First-principles data

MACE-MPA-0 (machine-learned potential) predicts that Ge2 O6 Sn1 (C2) (P1 order with 33% unlike pairs) has a formation enthalpy of -1.7 eV atom⁻¹.
PBE gives Ni1 Pt3 Si4 (Pm) a formation enthalpy of -0.6 eV atom⁻¹.
PBE+U gives Al1 Gd2 Ru1 (P63cm) a formation enthalpy of -0.4 eV atom⁻¹.
MACE-MPA-0 (machine-learned potential) predicts that Fe3 Mn2 (Fmmm) has a formation enthalpy of 0.1 eV atom⁻¹.
PBEsol predicts that MgZn2O3 (P3m1) (P3m1 order with 33% unlike pairs) has a formation enthalpy of -1.9 eV atom⁻¹.
r2SCAN gives PbZrO3 (P4mm) a formation enthalpy of -2.7 eV atom⁻¹.
PET-OMAD-S (machine-learned potential) gives Li3 P1 S2 Se2 (P-42m) (Cmm2 order with 57% unlike pairs) (remark: doubtful: the cells may differ in a second way, such as a distortion that only some of them made, so their differences needn't come from the stated change) a formation enthalpy of -0.8 eV atom⁻¹.
r2SCAN gives Ag1 Cl2 Cu1 (R-3m) (remark: doubtful: it includes the strain energy of another functional's geometry) a formation enthalpy of -0.5 eV atom⁻¹.
In experiments on Ga1 P1 (cubic, F-43m), the formation enthalpy is -102.5 kJ/mol (298 K). r2SCAN predicts that Ga1 P1 (R-3m) (remark: doubtful: it includes the strain energy of another functional's geometry) has a formation enthalpy of -0.4 eV atom⁻¹.
PBE predicts that Cd5 Tb3 V1 (R-3) has a formation enthalpy of -0.1 eV atom⁻¹.
PBEsol predicts that Bi1 In2 P1 (P3m1) has a formation enthalpy of 0.0 eV atom⁻¹.
PET-OMat-S (machine-learned potential) predicts that ordered Cd0.5Zn0.5S0.5Se0.5 (R3m) has a formation enthalpy of -0.6 eV atom⁻¹.
PBEsol gives Ga2 In1 Sb3 (I-4m2) a formation enthalpy of -0.1 eV atom⁻¹.
SevenNet-l3i5 (machine-learned potential) predicts that Co1 Fe1 Gd1 Ge2 (I-4m2) has a formation enthalpy of -0.6 eV atom⁻¹.
PBE predicts that Al2 La2 Mn1 Rh1 (P21/m) has a formation enthalpy of -0.4 eV atom⁻¹.
SevenNet-0 (machine-learned potential) predicts that GaAlN2 (R3m) (R3m order with 38% unlike pairs) has a formation enthalpy of -1.0 eV atom⁻¹.
PET-OMat-S (machine-learned potential) predicts that ordered AlAs0.625Sb0.375 (Cm) has a formation enthalpy of -0.3 eV atom⁻¹.
optB88-vdW predicts that ordered W0.25Mo0.75S2 (Pmm2) (remark: doubtful: it includes the strain energy of another functional's geometry) has a formation enthalpy of -1.0 eV atom⁻¹.
WC gives ordered Hf0.25Zr0.5Ti0.25Si (Pm) (remark: doubtful: it includes the strain energy of another functional's geometry) a formation enthalpy of -0.9 eV atom⁻¹.
MACE-MPA-0 (machine-learned potential) gives Ge2 In1 N1 (P63/mmc) a formation enthalpy of 0.4 eV atom⁻¹.
r2SCAN gives Hf2 Li1 O6 Y1 (P4/mmm) (remark: doubtful: it includes the strain energy of another functional's geometry) a formation enthalpy of -3.4 eV atom⁻¹.
BLYP gives ordered Ge0.5Sn0.5O2 (Cmmm) a formation enthalpy of -1.5 eV atom⁻¹.
r2SCAN predicts that Fe6 Ta7 (R-3m) (remark: doubtful: it includes the strain energy of another functional's geometry) has a formation enthalpy of 0.0 eV atom⁻¹.
PET-OMAD-S+D3(BJ) (machine-learned potential) gives ordered Mg0.5Zn0.5S0.75Se0.25 (Pm) a formation enthalpy of -1.1 eV atom⁻¹.
r2SCAN gives NbTi3Si2Ge2 (Pmmm) a formation enthalpy of -0.4 eV atom⁻¹.
PBE predicts that Ru5Cu2Al7 (P4/mmm) (remark: doubtful: it includes the strain energy of another functional's geometry) has a formation enthalpy of -0.6 eV atom⁻¹.
PBE+U predicts that Ba4 O7 V2 (P21/c) has a formation enthalpy of -2.8 eV atom⁻¹.
r2SCAN predicts that C2 Hf1 Ta1 (R-3m) (remark: doubtful: it includes the strain energy of another functional's geometry) has a formation enthalpy of -1.0 eV atom⁻¹.
r2SCAN predicts that C1 Ge6 Sn1 (P3m1) has a formation enthalpy of 0.3 eV atom⁻¹.
vdW-DF gives Ir1 Pd1 Si1 (P-62m) (remark: doubtful: it includes the strain energy of another functional's geometry) a formation enthalpy of -0.3 eV atom⁻¹.
PBEsol gives As2 Ga2 Sr1 (P21/c) a formation enthalpy of -0.6 eV atom⁻¹.
LDA predicts that Ba1 Ge1 (P63/mmc) (started as NiAs type) has a formation enthalpy of -0.1 eV atom⁻¹.